Calculated properties

M'-YTaO<sub>4</sub> in P2/c, monoclinic was studied in DFT-PBEsol, where its static k value equals 16.3. Within DFT (r2SCAN), Al1 In1 O3 in R3c, rhombohedral (ε<sub>biax</sub> = -0.5% in the (0001) plane) is found to have a static k value of 12.6. Within DFT-PBEsol, ZnBr3 in C2 is found to have a static k value of 6.2. Within PBEsol+D3(BJ), I2 Se1 Sr2 in R-3m, rhombohedral is found to have a static k value of 7.4. Within DFT-PBEsol, I2 Li5 N1 in Immm, orthorhombic is found to have a static k value of 8.1. Within DFT-PBEsol, Ba<sub>2</sub>CN<sub>2</sub>H<sub>2</sub> in P-3m1, trigonal is found to have a static k value of 9.2. Within DFT-PBEsol, Ge1 O4 Si1 in Cmmm, orthorhombic is found to have a static k value of 12.5. Within DFT (r2SCAN), La6 O12 U1 in R-3, rhombohedral ((0001) biaxial strain, ε<sub>∥</sub> = +1.5%, ε<sub>⊥</sub> = 0) is found to have a static k value of 19.8. Within DFT (r2SCAN), Cd1 Mg2 O4 Zn1 in P3m1, trigonal (ε<sub>biax</sub> = +1.2% in the (0001) plane) (remark: doubtful) is found to have a static k value of 7.9. Br4 Cu2 K1 Rb5 in C2/m, monoclinic was studied in DFT-PBEsol, where its static k value equals 6.2. Cd1 S5 Se1 Zn5 in P3m1, trigonal was studied in DFT-PBEsol, where its static k value equals 9.3. Cs2 O4 U1 in I4/mmm, tetragonal ((001) biaxial strain, ε<sub>∥</sub> = +2.25%, ε<sub>⊥</sub> = 0) was studied in DFT-PBEsol, where its static k value equals 14.8.